Computed values

HfO₂ (space group Pca2₁), substitutional F impurity at the O site complexed with a substitutional F impurity at the O site, charge +1, spin 1/2, on the O site with 3 Hf at a mean 2.10 Å and the O site with 3 Hf at a mean 2.10 Å, about C1 symmetry, nucleus: Hf with 7 O at 2.07 to 2.25 Å, 3.18 Å from the atom with the most spin | PBEsol on HSE06 geometries (remark: this charge is never the stable one; the electron may be partly the host's own) | spin-up minus spin-down electron count in the atom's Voronoi cell 0.197 electrons
HfZrO4 (space group Pc), F on O's site next to N on O's site, polar orthorhombic phase, Hf and Zr in alternate (001) planes, charge +1, spin 1/2, on the O site with 1 Hf and 2 Zr at a mean 2.11 Å and the O site with 2 Hf and 1 Zr at a mean 2.11 Å, about C1 symmetry, nucleus: Zr with 6 O at 2.03 to 2.30 Å and 1 N at 2.22 Å, 2.22 Å from the atom with the most spin | DD-PBE0 on HSE06 geometries (remark: this charge is never the stable one) | spin-up minus spin-down electron count in the atom's Voronoi cell -0.006 electrons
anatase TiO₂, substitutional Mn impurity at the Ti site, charge -1, spin 2, about D2d symmetry, nucleus: Ti with 6 O at 1.92 to 2.02 Å, 3.02 Å from the atom with the most spin, mean of 4 alike | DD-PBE0 on HSE06 geometries | spin-up minus spin-down electron count in the atom's Voronoi cell 0.012 electrons
beta-SiC, substitutional Rh impurity at the Si site, 3C polytype, charge 0, spin 1/2, about C3v symmetry, nucleus: Si with 4 C at 1.86 to 1.89 Å, 3.1 Å from the atom with the most spin, mean of 3 alike | HSE06 | spin-up minus spin-down electron count in the atom's Voronoi cell 0.011 electrons | s-orbital spin population in the atom's PAW sphere -0.001 electrons | atomic p spin population ρp (PAW sphere) -0.003 electrons | atomic d spin population ρd (PAW sphere) 0.006 electrons
β-Si₃N₄, interstitial Ir atom, charge -2, spin 1/2, about C3h symmetry, nucleus: Si with 4 N at 1.71 to 1.74 Å, 3.98 Å from the atom with the most spin, mean of 6 alike | PBEsol on HSE06 geometries (remark: this charge is never the stable one) | spin-up minus spin-down electron count in the atom's Voronoi cell 0.003 electrons
hexagonal La2O3 (space group P-3m1), N on O's site next to N on O's site, charge +3, spin 1/2, on the O site with 4 La at a mean 2.39 Å and the O site with 4 La at a mean 2.39 Å, about Ci symmetry, nucleus: La with 6 O at 2.34 to 2.71 Å and 1 N at 2.98 Å, 2.98 Å from the atom with the most spin, mean of 2 alike | PBEsol on HSE06 geometries | spin-up minus spin-down electron count in the atom's Voronoi cell 0.002 electrons
wurtzite AlN, substitutional Hf impurity at the Al site complexed with a vacant N site, charge 0, spin 1, about Cs symmetry, nucleus: Hf with 4 N at 2.07 to 2.90 Å, part of the defect and with the most spin | DD-PBE0 on HSE06 geometries | spin-up minus spin-down electron count in the atom's Voronoi cell 0.679 electrons
diamond cubic Si, Se substitutional complexed with an interstitial Cl atom, charge 0, spin 1/2, about Cs symmetry, nucleus: Si with 3 Si at 2.34 to 2.35 Å and 1 Se at 2.41 Å, 4.15 Å from the atom with the most spin | PBEsol on HSE06 geometries (remark: probably depends on the cell's size; sensitive to the k-mesh) | spin-up minus spin-down electron count in the atom's Voronoi cell 0.044 electrons
diamond-cubic Ge (space group Fd-3m), Bi on Ge's site next to a vacancy of Ge, at the measured lattice, charge -2, spin 1/2, about Cs symmetry, nucleus: Ge with 4 Ge at 2.45 to 2.46 Å, 4.26 Å from the atom with the most spin, mean of 2 alike | DD-PBE0 on HSE06 geometries (remark: probably depends on the cell's size; sensitive to the k-mesh) | spin-up minus spin-down electron count in the atom's Voronoi cell 0.017 electrons
C (space group Fd3̄m), Mg substitutional complexed with a N substitutional, charge +1, spin 1, about C3v symmetry, nucleus: C with 4 C at 1.48 to 1.55 Å, 1.48 Å from the atom with the most spin, mean of 3 alike | r²SCAN on HSE06 geometries | spin-up minus spin-down electron count in the atom's Voronoi cell 0.002 electrons
zinc-blende GaAs (space group F-43m), interstitial Ta, charge +2, spin 3/2, about Td symmetry, nucleus: Ga with 4 As at 2.44 to 2.47 Å, 6.22 Å from the atom with the most spin, mean of 12 alike | HSE06 | spin-up minus spin-down electron count in the atom's Voronoi cell 0.002 electrons | atomic p spin population ρp (PAW sphere) 0.001 electrons
bixbyite Y₂O₃, substitutional Hf impurity at the Y site complexed with a substitutional Zr impurity at the Y site, charge +1, spin 1/2, on the Y site with 6 O at a mean 2.28 Å and the Y site with 6 O at a mean 2.28 Å, about C1 symmetry, nucleus: Zr with 6 O at 2.11 to 2.26 Å, part of the defect and with the most spin | r²SCAN on HSE06 geometries | spin-up minus spin-down electron count in the atom's Voronoi cell 0.295 electrons
HfSiO₄ (space group I4₁/amd), substitutional F impurity at the O site complexed with a vacant O site, charge -2, spin 1/2, about Cs symmetry, nucleus: Si with 4 O at 1.64 to 1.70 Å, 2.74 Å from the atom with the most spin | r²SCAN on HSE06 geometries | spin-up minus spin-down electron count in the atom's Voronoi cell -0.009 electrons
monoclinic ZrO2 (space group P21/c), Ir on Zr's site, charge 0, spin 1/2, about C1 symmetry, nucleus: Zr with 7 O at 2.05 to 2.26 Å, 3.2 Å from the atom with the most spin | DD-PBE0 on HSE06 geometries | spin-up minus spin-down electron count in the atom's Voronoi cell 0.002 electrons
3C-GaP, substitutional Si impurity at the Ga site complexed with a substitutional Si impurity at the Ga site, charge +1, spin 1/2, about C2v symmetry, nucleus: Ga with 4 P at 2.35 to 2.39 Å, 3.78 Å from the atom with the most spin, mean of 4 alike | PBEsol on HSE06 geometries | spin-up minus spin-down electron count in the atom's Voronoi cell 0.004 electrons
B4 ZnO, substitutional Ag impurity at the Zn site complexed with a vacant Zn site, charge +1, spin 1, about C1 symmetry, nucleus: Ag with 4 O at 1.89 to 2.25 Å, part of the defect, 4.67 Å from the atom with the most spin | PBEsol on HSE06 geometries (remark: the ground state is unsure) | spin-up minus spin-down electron count in the atom's Voronoi cell -0.002 electrons
ZrSiO₄ (space group I4₁/amd), substitutional La impurity at the Zr site, charge +1, spin 1, about C1 symmetry, nucleus: La with 8 O at 2.30 to 2.60 Å, part of the defect, 4.86 Å from the atom with the most spin | PBEsol on HSE06 geometries (remark: the defect's images may have set the spin's place) | spin-up minus spin-down electron count in the atom's Voronoi cell 0.015 electrons
zinc-blende SiGe (space group F-43m), Fe on Si's site, an ordered alloy, charge -1, spin 5/2, about Td symmetry, nucleus: Ge with 4 Si at 2.39 to 2.40 Å, 6.06 Å from the atom with the most spin, mean of 12 alike | PBEsol on HSE06 geometries (remark: the ground state is unsure) | spin-up minus spin-down electron count in the atom's Voronoi cell 0.021 electrons